A surface Zr atom (bonded to 6 O, and to O of the adsorbate; 1.1 Å below the adsorbate-free surface's top heavy atom) beside the adsorbed product of the step O-Hf(C5H5)(NMe2)2* + H2O → O-Hf(C5H5)(NMe2)(OH)* + HNMe2 (earlier: HfCp(NMe2)3 binds at O-H and loses NMe2 as HNMe2) on hydroxylated monoclinic ZrO2(001), with 7.5 bridging OH per nm² (coverage 0.93 per nm²) was studied in r2SCAN+rVV10 (remark: the product may have lower forms), where its shortest Zr–O bond length equals 2.02 Å, its max. Zr-O bond distance equals 2.29 Å and its interatomic distance of the Zr-O bond (substrate to adsorbate) equals 2.27 Å.